[optB88-vdW] marcasite FeTe2: spin moment of Fe = 0.00 μB
[PBE0] andradite garnet Ca3Fe2O12Si3: spin moment of Fe = 4.10 μB